otherwise H-passivated Si(001)-2×1 surface, reaction Br* + H* → HBr(g) (recombinative desorption) at neighbouring atoms of two dimers in one row (Si-Br and Si-H), lateral cell area of 2.36 nm² by r²SCAN+rVV10 => Br-H distance at the transition state (a bond that the reaction forms) 1.70 Å, Si-H distance at the transition state (a bond that the reaction breaks) 1.73 Å, Si-Br distance at the transition state (a bond that the reaction breaks) 4.03 Å, lower bound on the transition state's imaginary frequency 140 cm-1